According to r2SCAN meta-GGA, an O atom (bonded to 1 In, 1 Ga and 1 Zn; 3.41 Å from the defect) at an O vacancy (charge 0; the missing O was bonded to 2 Ga and 1 Zn; nearest metals Ga at 1.6 Å, Zn at 1.7 Å, Ga at 2.2 Å, Ga at 2.6 Å and In at 3.3 Å) in amorphous mixed oxide of indium, gallium and zinc in the atomic proportions 1:4:1 (remark: not checked against measurements; a learned potential made the glass; with the core hole its sign may differ) has an initial-state O 1s binding-energy shift (relative to its element's mean in the defect-free film) of -0.47 eV and an initial-state O 1s binding-energy shift (relative to the same atom without the defect) of -0.06 eV.

At the r2SCAN on HSE06 geometries level, a Ti–O defect pair (Ti_{Zr}–O_{i}) in monoclinic zirconia (charge -1, spin 1/2, about C1 symmetry, nucleus: Zr with 8 O at 2.07 to 2.35 Å, 2.13 Å from the atom with the most spin) (remark: this charge is never the stable one) shows a quadrupole coupling eQVzz/h of ⁹¹Zr of 24.9 MHz and a net spin on the atom (in its Voronoi cell) of -0.016 electrons.

At the ωB97X-D3(BJ) level, the gas-phase ligand exchange RuF5 + Zn(C2H5)2 → Ru(C2H5)F4 + Zn(C2H5)F shows a reaction entropy at 298 K and 1 bar of 10.4 J/(mol K).

At the transition-state theory with Eckart tunneling on ωB97M-V//ωB97X-D3(BJ) level, the gas-phase ligand exchange Ti(CH3)2Cp2 + SiH3N(CH3)2 → Ti(N(CH3)2)(CH3)Cp2 + SiH3CH3 (remark: not checked against measurements) shows a log10 of the reaction probability per collision (100 °C, high-pressure limit) of -31.9, a log10 of the reaction probability per collision (200 °C, high-pressure limit) of -27.0, a log10 of the reaction probability per collision (300 °C, high-pressure limit) of -23.8 and a log10 of the reaction probability per collision (400 °C, high-pressure limit) of -21.6.